Calculated properties

Calculations on cubic SrYAl4 in #216 (biaxially strained by -1% in the (110) plane) with HSE yield a calculated VBM–CBM gap of 0.0 eV.
Experiment gives Tl2S (R-3) a band gap of 1.2 eV. Calculations on Tl2S in P-3m1 with HSE yield a calculated VBM–CBM gap of 0.5 eV.